Task: estimate the rev-vdW-DF2 result for *SiCl3OCH(CH2N(CH3)2)(CH3) → *SiCl2OCH(CH2N(CH3)2)(CH3) + *Cl on NiSi(111) (Ni/Si-term.) (remark: it probably has a faster way to split).
Answer: breaking Si-Cl bond distance at the TS 2.20 Å, imaginary frequency of the transition state (magnitude, rigid slab) 120 cm-1, Q_ads^TS (Bader, net) -0.30 e and change in forward activation energy on including zero-point energy -0.03 eV

Task: estimate the scalar-relativistic r2SCAN result for an isolated pair of neutral Kr and In atoms (lowest electronic state found).
Answer: highest occupied one-electron energy level at an internuclear separation of 2.2 Å -2.66 eV, highest occupied one-electron energy level at an internuclear separation of 2.4 Å -2.72 eV, highest occupied one-electron energy level at an internuclear separation of 2.6 Å -2.78 eV, highest occupied one-electron energy level at an internuclear separation of 2.8 Å -2.84 eV, highest occupied one-electron energy level at an internuclear separation of 3 Å -2.90 eV and highest occupied one-electron energy level at an internuclear separation of 3.25 Å -2.95 eV